Calculated properties

When the gas-phase proton-transfer reaction WBr₃F₂ + HF → WBr₂F₃ + HBr is calculated with r²SCAN-D4//ωB97X-D3(BJ) (remark: the same calculation in ωB97M-V missed its lab check on activation energies; the saddle lies below the separated products; strong spin-orbit coupling is left out), the enthalpy of the doublet transition state relative to the separated reactants at 298 K is -32.3 kJ/mol.

When the vapor-phase conversion of MoHCl₃ and SiH₄ into MoH₂Cl₂ and SiH₃Cl by exchange of ligands is calculated with PW6B95-D3(BJ)//ωB97X-D3(BJ) (remark: not checked against measurements), the enthalpic barrier at 298 K from infinitely separated reactants along the triplet reaction path is 83.9 kJ/mol.

We ran PBE0-D3(BJ)//ωB97X-D3(BJ) on the formation of MoO(OH)Br₃ from MoO₂Br₂ and HBr via gas-phase addition (remark: not checked against measurements; part of the path wasn't followed, so the barrier may be higher) and found that its activation enthalpy ΔH‡ at 298 K for the singlet pathway from isolated reactants is 43.3 kJ/mol.

When the vapor-phase conversion of BBr₃ and SiCl(CH₃)₃ into BBr₂Cl and SiBr(CH₃)₃ by exchange of ligands is calculated with r²SCAN-D4//ωB97X-D3(BJ) (remark: not checked against measurements), the activation enthalpy ΔH‡ at 298 K for the singlet pathway from isolated reactants is 102.4 kJ/mol.

When the gas-phase protolysis SiH2Cl2 + CH3CH2OH → SiH2ClOCH2CH3 + HCl is calculated with r²SCAN-D4//ωB97X-D3(BJ) (remark: the same calculation in ωB97M-V missed its lab check on activation energies; part of the path wasn't followed, so the barrier may be higher), the activation enthalpy ΔH‡ at 298 K for the singlet pathway from isolated reactants is 21.2 kJ/mol.

We ran PW6B95-D3(BJ)//ωB97X-D3(BJ) on the gas-phase proton-transfer reaction In(CH₃O)₂(CH₃) + CH₃OH → In(CH₃O)₃ + CH₄ (remark: the same calculation in ωB97M-V missed its lab check on activation energies) and found that its activation enthalpy ΔH‡ at 298 K for the singlet pathway from isolated reactants is 78.5 kJ/mol.

When the gas-phase reaction MoH2Cp2 + SiF(OH)(OSiH3)2 → MoH(OSiF(OSiH3)2)Cp2 + H2 (second reactant: a molecular model of a silanol beside a fluoride; surface modeled: silica) is calculated with PBE0-D3(BJ)//ωB97X-D3(BJ) (remark: not checked against measurements), the activation enthalpy ΔH‡ at 298 K for the singlet pathway from isolated reactants is 146.3 kJ/mol.

We ran CCSD(T)//ωB97X-D3(BJ) on the gas-phase protolysis Al(CH3)3 + HBr → Al(CH3)2Br + CH4 (remark: the same calculation in ωB97M-V missed its lab check on activation energies; its basis overbinds saddles with such heavy atoms, so the barrier is probably too low) and found that its activation enthalpy ΔH‡ at 298 K for the singlet pathway from isolated reactants is -0.8 kJ/mol.

We ran PBE0-D3(BJ)//ωB97X-D3(BJ) on the vapor-phase conversion of SiH₂ClCH₃ and AlH₃ into SiH₃Cl and AlH₂(CH₃) by exchange of ligands (remark: not checked against measurements) and found that its activation enthalpy ΔH‡ at 298 K for the singlet pathway from isolated reactants is 61.5 kJ/mol.

We ran PBE0-D3(BJ)//ωB97X-D3(BJ) on the gas-phase abstraction Rh(EtCp)(chd) + CH3 → Rh(cyclo[CH2CHCHCHCHCH])(EtCp) + CH4 (chd: 1,3-cyclohexadiene) (remark: the same calculation in ωB97M-V missed its lab check on activation energies) and found that its enthalpy of the doublet transition state relative to the separated reactants at 298 K is 14.2 kJ/mol.

When the gas-phase protolysis Al(CH3CH(CH3)O)(CH3)2 + CH3CH2OH → Al(CH3CH2O)(CH3)2 + CH3CH(CH3)OH is calculated with PW6B95-D3(BJ)//ωB97X-D3(BJ) (remark: the same calculation in ωB97M-V missed its lab check on activation energies; the saddle lies below the separated products), the activation enthalpy ΔH‡ at 298 K for the singlet pathway from isolated reactants is -63.4 kJ/mol.

When the abstraction reaction Al(CH₃)₂Cl + Br → Al(CH₂)(CH₃)Cl + HBr in the gas phase is calculated with r²SCAN-D4//ωB97X-D3(BJ) (remark: the same calculation in ωB97M-V missed its lab check on activation energies; the saddle lies below the separated products), the enthalpy of the doublet transition state relative to the separated reactants at 298 K is 5.9 kJ/mol.

We ran r²SCAN-D4//ωB97X-D3(BJ) on the gas-phase protolysis SiH(N(CH3)2)(NH2)2 + NH3 → Si(N(CH3)2)(NH2)3 + H2 (remark: the same calculation in ωB97M-V missed its lab check on activation energies) and found that its activation enthalpy ΔH‡ at 298 K for the singlet pathway from isolated reactants is 126.5 kJ/mol.

When the gas-phase addition WO2Cl2 + SiCl(CH3)3 → WO(Si(CH3)3(O))Cl3 is calculated with ωB97M-V//ωB97X-D3(BJ) (remark: not checked against measurements), the activation enthalpy ΔH‡ at 298 K for the singlet pathway from isolated reactants is 59.5 kJ/mol.

When the gas-phase proton-transfer reaction Sn(CH₃)₂(OH)₂ + H₂O → Sn(CH₃)(OH)₃ + CH₄ is calculated with PBE0-D3(BJ)//ωB97X-D3(BJ) (remark: the same calculation in ωB97M-V missed its lab check on activation energies), the activation enthalpy ΔH‡ at 298 K for the singlet pathway from isolated reactants is 116.2 kJ/mol.

When the gas-phase protolysis Ta(NH2)Cl4 + NH3 → Ta(NH2)2Cl3 + HCl is calculated with r²SCAN-D4//ωB97X-D3(BJ) (remark: the same calculation in ωB97M-V missed its lab check on activation energies; the saddle lies below the separated products), the activation enthalpy ΔH‡ at 298 K for the singlet pathway from isolated reactants is 42.2 kJ/mol.

We ran PW6B95-D3(BJ)//ωB97X-D3(BJ) on the gas-phase protolysis Ru(CH3)Cp(CO)2 + CH3CH2OH → Ru(CH3CH2O)Cp(CO)2 + CH4 (remark: the same calculation in ωB97M-V missed its lab check on activation energies) and found that its activation enthalpy ΔH‡ at 298 K for the singlet pathway from isolated reactants is 201.9 kJ/mol.

When the gas-phase abstraction AlCl3 + GeH3 → AlCl2 + GeH3Cl is calculated with ωB97M-V//ωB97X-D3(BJ) (remark: this method missed its lab check on activation energies), the enthalpy of the doublet transition state relative to the separated reactants at 298 K is 86.6 kJ/mol.

We ran PW6B95-D3(BJ)//ωB97X-D3(BJ) on the gas-phase ligand exchange MoH2(EtCp)2 + Al(CH3)3 → MoH(EtCp)2(CH3) + AlH(CH3)2 (remark: not checked against measurements) and found that its activation enthalpy ΔH‡ at 298 K for the singlet pathway from isolated reactants is 125.3 kJ/mol.

We ran r²SCAN-D4//ωB97X-D3(BJ) on the gas-phase proton-transfer reaction In(CH₃)₃ + HBr → In(CH₃)₂Br + CH₄ (remark: the same calculation in ωB97M-V missed its lab check on activation energies) and found that its activation enthalpy ΔH‡ at 298 K for the singlet pathway from isolated reactants is -14.8 kJ/mol.

When the gas-phase abstraction Ir(EtCp)(CO)2 + Cl → Ir(cyclo[C(CH2CH2)CHCHCHCH])(CO)2 + HCl is calculated with PW6B95-D3(BJ)//ωB97X-D3(BJ) (remark: the same calculation in ωB97M-V missed its lab check on activation energies; the saddle lies below the separated products), the enthalpy of the doublet transition state relative to the separated reactants at 298 K is -24.2 kJ/mol.

We ran r²SCAN-D4//ωB97X-D3(BJ) on the abstraction reaction Si(OCH₃)₄ + O → Si(OCH₂)(OCH₃)₃ + OH in the gas phase (remark: the same calculation in ωB97M-V missed its lab check on activation energies) and found that its enthalpic barrier at 298 K from infinitely separated reactants along the triplet reaction path is -38.0 kJ/mol.

We ran PBE0-D3(BJ)//ωB97X-D3(BJ) on the vapor-phase conversion of MoO₂F₂ and SiCl₄ into MoO₂ClF and SiCl₃F by exchange of ligands (remark: not checked against measurements) and found that its activation enthalpy ΔH‡ at 298 K for the singlet pathway from isolated reactants is 63.2 kJ/mol.

We ran CCSD(T)//ωB97X-D3(BJ) on the gas-phase proton-transfer reaction MoOCl₃ + HCOOH → MoO(HCOO)Cl₂ + HCl (remark: the same calculation in ωB97M-V missed its lab check on activation energies; its basis overbinds saddles with such heavy atoms, so the barrier is probably too low) and found that its enthalpy of the doublet transition state relative to the separated reactants at 298 K is -13.9 kJ/mol.

When gas-phase silyl group transfer between TaBr₅ and Si₂Cl₆ producing Ta(SiCl₃)Br₄ and SiBrCl₃ is calculated with ωB97M-V//ωB97X-D3(BJ) (remark: not checked against measurements), the activation enthalpy ΔH‡ at 298 K for the singlet pathway from isolated reactants is 173.4 kJ/mol.

We ran CCSD(T)//ωB97X-D3(BJ) on the gas-phase proton-transfer reaction Sn(OH)₃Cl + H₂O → Sn(OH)₄ + HCl (remark: the same calculation in ωB97M-V missed its lab check on activation energies; the saddle lies below the separated products; its basis overbinds saddles with such heavy atoms, so the barrier is probably too low) and found that its activation enthalpy ΔH‡ at 298 K for the singlet pathway from isolated reactants is 37.0 kJ/mol.

We ran PBE0-D3(BJ)//ωB97X-D3(BJ) on the protolytic ligand substitution of Co(CH₂CHCH₂)(CO)₃(g) with HN(CH₃)₂(g) that produces Co(N(CH₃)₂)(CO)₃(g) and releases CH₃CHCH₂(g) (remark: the same calculation in ωB97M-V missed its lab check on activation energies) and found that its activation enthalpy ΔH‡ at 298 K for the singlet pathway from isolated reactants is 85.9 kJ/mol.

When the gas-phase oxidative addition of SiHCl₃ to PtCl₂(CO)₂ to form PtH(SiCl₃)Cl₂(CO)₂ is calculated with PBE0-D3(BJ)//ωB97X-D3(BJ) (remark: the same calculation in ωB97M-V missed its lab check on activation energies), the activation enthalpy ΔH‡ at 298 K for the singlet pathway from isolated reactants is 107.2 kJ/mol.

When the gas-phase reaction Ru(cymene)(chd) + CH₃ → Ru(cyclo[C(CH(CH₃)₂)CHCHC(CH₂)CHCH])(chd) + CH₄ (chd: 1,3-cyclohexadiene, cymene: p-cymene) is calculated with ωB97M-V//ωB97X-D3(BJ) (remark: this method missed its lab check on activation energies), the enthalpy of the doublet transition state relative to the separated reactants at 298 K is 43.4 kJ/mol.

We ran PBE0-D3(BJ)//ωB97X-D3(BJ) on the gas-phase reaction Hf(CH3O)(MeCp)2(CH3) + Si(NH2)4 → Hf(CH3O)(MeCp)(CH3)(NH2) + Si(NH2)3(cyclo[C(CH3)CHCHCHCH]) (second reactant: a molecular model of an amino group; surface modeled: silicon nitride) (remark: not checked against measurements; the saddle lies below the separated products; another of the model's groups binds in the highest saddle, which may lie too low) and found that its activation enthalpy ΔH‡ at 298 K for the singlet pathway from isolated reactants is 111.9 kJ/mol.

When the gas-phase protolysis BCl2OCH3 + CH3OH → BCl(OCH3)2 + HCl is calculated with ωB97M-V//ωB97X-D3(BJ) (remark: this method missed its lab check on activation energies), the activation enthalpy ΔH‡ at 298 K for the singlet pathway from isolated reactants is 18.6 kJ/mol.

We ran r²SCAN-D4//ωB97X-D3(BJ) on the gas-phase oxidative addition Rh(acac)(cod) + CH4 → RhH(acac)(CH3)(cod) (acac: acetylacetonate, cod: 1,5-cyclooctadiene) (remark: the same calculation in ωB97M-V missed its lab check on activation energies) and found that its activation enthalpy ΔH‡ at 298 K for the singlet pathway from isolated reactants is 140.9 kJ/mol.